DFT results

CaGeF6 in R-3m
functional: PBEsol+D3
lowest ω_opt(Γ) (< 0 if imaginary): -81.54 cm-1

Pb2Zn2Se3Te in R3m
functional: PET-OMAD-S (machine-learned potential)
formation energy: -0.38 eV/atom

Ta4Sr2PbBa5O18 in P-6
functional: SevenNet-0 (machine-learned potential)
remark: doubtful: the cell and its end members may not have kept one structure
ΔE_mix vs. P63/m Ba3SrTa2O9 and P63/m Pb3SrTa2O9: 6.740 meV/atom

ordered GaTe0.5Se0.5 in Pm
functional: MS-B86bl
hole effective mass m_h* harmonically averaged over directions: 0.172 mₑ

PtScC2 in P4/nmm
functional: PBEsol
volume per atom: 12.1 Å³ per atom

AlSr3O4F in I4/mcm
functional: r2SCAN
unit-cell parameter a: 6.754 Å
unit-cell parameter c: 11.16 Å
ρ: 4.866 g/cm^3
mean nearest-neighbor separation: 2.119 Å
experiment: a = 6.782, c = 11.144 Å

ZnCoSb in F-43m
functional: PBEsol+DMFT
computed band gap: 0.00 eV

ordered Hf0.5Zr0.5As0.5P0.5 in R3m
functional: MS-B86bl
N(E) within ~0.2 eV of E_F: 0.142 states/eV per atom